Within r2SCAN+rVV10, Br7Cd2Cs2K (I4/mmm) is found to have a V_zz(Cs) of -1.48 ×10²¹ V/m², a (V_xx − V_yy)/V_zz at the Cs site of 0.00, a modulus of the cesium nuclear quadrupole coupling e²Qq/h of 0.123 MHz, a highest ν_NQR(Cs) of 0.026 MHz, a V_zz(K) of 0.174 ×10²¹ V/m² and a (V_xx − V_yy)/V_zz at the K site of 0.00.
Within r²SCAN, K4Cu4OCl10 (C2/c) is found to have a C44 of 4.4 GPa, a C55 of 6.9 GPa, a C66 of 9.5 GPa, a C15 of -2.4 GPa, a C25 of 0.4 GPa and a C35 of -3.0 GPa.
The 121Sb Mössbauer spectrum of Y8Ge3SbTe4 (R-3m) was studied in r2SCAN+rVV10, where its antimony isomer shift referenced to InSb equals 1.59 mm/s, its Mössbauer quadrupole coupling of antimony equals -0.66 mm/s, its V_zz(Sb) equals 1.51 ×10²¹ V/m² and its (V_xx − V_yy)/V_zz at the Sb site equals 0.00.
Within r²SCAN, As4Fe4HfZr2 (Pm) is found to have a distance between the nearest iron and arsenic atoms of 2.45 Å, a distance between the nearest hafnium and arsenic atoms of 2.62 Å and a distance between the nearest zirconium and arsenic atoms of 2.74 Å.